Computed values

crystal, symmetry, case, method, result, experiment
Mg10TlGa, C2, -4.5% biaxial strain in the (001) plane, DFT (PBE), a-axis lattice constant 10.32 angstrom; cell parameter along the b axis 5.263 angstrom; c-axis lattice parameter 10.06 angstrom; crystal density 3.283 g/cc; mean nearest-neighbor separation 2.997 angstrom; smallest first-neighbour distance of gallium 2.966 angstrom, -
hexagonal AlInN₂, "P-6m2, #187", at 4 GPa, DFT (r2SCAN), a-axis lattice constant 3.538 angstrom; c-axis lattice parameter 4.552 angstrom; crystal density 5.713 g/cc; mean nearest-neighbor separation 2.043 angstrom; smallest first-neighbour distance of indium 2.043 angstrom; longest In–neighbour distance in the first coordination sphere 2.043 angstrom, -
Al3PAs2, P3m1, +1.5% biaxial strain in the (11-20) plane, DFT (PBE), a-axis lattice constant 4.036 angstrom; c-axis lattice parameter 19.88 angstrom; crystal density 3.136 g/cc; mean nearest-neighbor separation 2.445 angstrom; smallest first-neighbour distance of phosphorus 2.411 angstrom; longest P–neighbour distance in the first coordination sphere 2.455 angstrom, -
monoclinic Al₅InN₆, "Cm, #8", -, DFT (r2SCAN), a-axis lattice constant 11.63 angstrom; cell parameter along the b axis 3.166 angstrom; c-axis lattice parameter 7.533 angstrom; crystal density 4.134 g/cc; mean nearest-neighbor separation 1.904 angstrom; cell angle beta (conventional cell) 104.8 degrees, -
SrSnO3, P63mc, -, DFT (r2SCAN), a-axis lattice constant 5.890 angstrom; c-axis lattice parameter 5.492 angstrom; crystal density 5.119 g/cc; mean nearest-neighbor separation 2.151 angstrom, "SrSnO3 (orthorhombic, Pnma): density 6.56 g/cm³ (powder, X-ray density)"
orthorhombic AlSb, "Cmcm, #63", +1.5% uniaxial strain along [010], DFT (PBEsol), a-axis lattice constant 5.595 angstrom; cell parameter along the b axis 6.408 angstrom; c-axis lattice parameter 5.160 angstrom; crystal density 5.341 g/cc; mean nearest-neighbor separation 2.807 angstrom; smallest first-neighbour distance of antimony 2.807 angstrom, unstrained AlSb (F-43m): density 4.18 g/cm³ (solid at its melting point)
Mg2Zn2S3Se, Amm2, -2% biaxial strain in the (100) plane, DFT (PBE), a-axis lattice constant 4.043 angstrom; cell parameter along the b axis 7.830 angstrom; c-axis lattice parameter 11.09 angstrom; crystal density 3.355 g/cc; mean nearest-neighbor separation 2.392 angstrom; smallest first-neighbour distance of sulfur 2.354 angstrom, -
L12 Cu₃Pt, -, -, DFT (PBE), a-axis lattice constant 3.730 angstrom; crystal density 12.35 g/cc; mean nearest-neighbor separation 2.637 angstrom, a = 3.682 Å (ordered Cu3Au type)
In3GaSe4, Pm, -1.2% uniaxial strain along [100], PBE+D3(BJ), a-axis lattice constant 6.800 angstrom; cell parameter along the b axis 3.977 angstrom; c-axis lattice parameter 16.52 angstrom; crystal density 5.427 g/cc; mean nearest-neighbor separation 2.584 angstrom; smallest first-neighbour distance of selenium 2.478 angstrom, -
monoclinic Ga₄Ni₃, "C2/m, #12", -, DFT (PBEsol), a-axis lattice constant 11.41 angstrom; cell parameter along the b axis 3.768 angstrom; c-axis lattice parameter 4.772 angstrom; crystal density 7.685 g/cc; mean nearest-neighbor separation 2.399 angstrom; cell angle beta (conventional cell) 106.6 degrees, -
orthorhombic Hf₂O₈TiZr, "Pmm2, #25", -, DFT (PBE), a-axis lattice constant 3.554 angstrom; cell parameter along the b axis 3.557 angstrom; c-axis lattice parameter 10.48 angstrom; crystal density 7.818 g/cc; mean nearest-neighbor separation 2.028 angstrom, -
rhombohedral Al₃GaO₆, "R3, #146", -, DFT (PBE), a-axis lattice constant 4.871 angstrom; c-axis lattice parameter 13.24 angstrom; crystal density 4.515 g/cc; mean nearest-neighbor separation 1.887 angstrom, -
monoclinic As₃Bi₂I₃Sc₂, "C2/m, #12", -, PBE+D3(BJ), a-axis lattice constant 19.34 angstrom; cell parameter along the b axis 3.990 angstrom; c-axis lattice parameter 7.560 angstrom; crystal density 6.366 g/cc; mean nearest-neighbor separation 2.799 angstrom; cell angle beta (conventional cell) 95.25 degrees, -
rhombohedral AsGa₂In₃P₄, "R3m, #160", -, DFT (PBEsol), a-axis lattice constant 4.064 angstrom; c-axis lattice parameter 49.86 angstrom; crystal density 4.768 g/cc; mean nearest-neighbor separation 2.439 angstrom; smallest first-neighbour distance of arsenic 2.477 angstrom; longest As–neighbour distance in the first coordination sphere 2.630 angstrom, -
monoclinic Ag₂CuSn, "P2₁/m, #11", +4.5% biaxial strain in the (100) plane, DFT (LDA), a-axis lattice constant 4.567 angstrom; cell parameter along the b axis 4.689 angstrom; c-axis lattice parameter 6.253 angstrom; crystal density 9.871 g/cc; mean nearest-neighbor separation 2.681 angstrom; smallest first-neighbour distance of silver 2.655 angstrom, -
cubic BaLuNa₃Se₄, "P-43m, #215", -, DFT (PBEsol), a-axis lattice constant 6.643 angstrom; crystal density 3.950 g/cc; mean nearest-neighbor separation 2.815 angstrom; smallest first-neighbour distance of selenium 2.687 angstrom; longest Se–neighbour distance in the first coordination sphere 3.066 angstrom, -